Simulation summary

Q³ α-cristobalite SiO₂(101) surface (4.9 SiOH nm⁻²), band of the O-H stretch of weakly hydrogen-bonded OH bonded to Si (the higher in wavenumber of 2 such; one mode per cell) at the reacting site after the step O-SiMe3* + ZnEt2 → O-ZnEt* + SiMe3Et (earlier: SiMe3(NMe2) binds at O-H and loses NMe2 as HNMe2), 1.6 nm² per periodic cell / PBEsol (remark: the product may have lower forms) / mean length of the stretching bonds 0.980 Å